Calculated properties

hexagonal ReB2 (space group P63/mmc), Se substituting for B, 1 in 16 by r2SCAN meta-GGA -> substitution energy E$_{sub}$ 5.24 eV
Zr$_{8}$SiCN$_{6}$ (space group C2/m, monoclinic) by PET-MAD-S 1.6 (machine-learned potential) (remark: doubtful: the cell and its end members may not have kept one structure) -> E$_{mix}$ (ref. Zr$_{4}$CN$_{3}$ and Zr$_{4}$SiN$_{3}$, both P2/m) 46.89 meV atom⁻¹
ZrTiSi$_{2}$(100) (space group Pmn2$_{1}$, orthorhombic), 3.7 Å film by GGA-PBE -> surface energy per unit area 1.88 J m-2
K$_{2}$NbBiO$_{6}$ (space group Fm$\bar{3}$m, cubic), $\mathrm{Mo_{Nb}}$, 1 in 4 by PET-MAD-S 1.6 (machine-learned potential) -> substitution energy E$_{sub}$ 2.45 eV
TaNbC$_{2}$ (space group P$\bar{6}$m2, hexagonal) by GGA-PBE -> unit-cell parameter a 3.710 angstrom, lattice parameter c 4.431 angstrom, density 9.366 g/cm^3, average nearest-neighbor distance 2.142 angstrom, average distance from C to its 5 nearest neighbors 2.171 angstrom
Ga$_{2}$TeSe (space group R3m, rhombohedral), ultrathin sheet, 3 layers by vdW-DF2 (remark: doubtful) -> VBM depth below vacuum 4.38 eV
TiCrSe2 (space group P-3m1), (11-20) surface, 7.1 Å film by GGA-PBE -> DOS(E$_{F}$) 0.470 states/eV per atom, spin polarization near E$_{F}$ -1.98 %, largest local magnetic moment (spin contribution) 3.804 μB
Rh$_{3}$Si$_{2}$(0001) (space group P$\bar{3}$m1, trigonal), 5.0 Å film by GGA-PBEsol -> DOS within ~0.2 eV of E$_{F}$ 0.572 states/eV per atom
B2 NiMn (space group Pm-3m), (110) surface, 6.1 Å film by SevenNet-0 (machine-learned potential) -> surface energy per unit area 1.50 J m-2
TiAg (space group P4/nmm, tetragonal), neutral $\mathrm{Ti_{i}}$, 32-atom cell, Ag-rich by r2SCAN meta-GGA (remark: doubtful: it includes the strain energy of another functional's geometry) -> ΔE$_{f}$ 5.24 eV
Mg$_{2}$Cd$_{2}$Se$_{3}$Te (space group P3m1, trigonal), neutral $\mathrm{V_{Cd}}$ (next to 4 Se), 32-atom cell by r2SCAN+D4 (remark: doubtful: the moment doesn't fit the electron count, so bands are partly filled on this k-mesh) -> calculated largest energy gap near the Fermi level 1.552 eV, calculated energy gap between occupied and unoccupied states 0.000 eV
tetragonal NaTaO$_{3}$ (space group P4/mbm, tetragonal), neutral $\mathrm{H_{i}}$, 30-atom cell by DFT-LDA -> greatest distance moved by any host atom 0.520 angstrom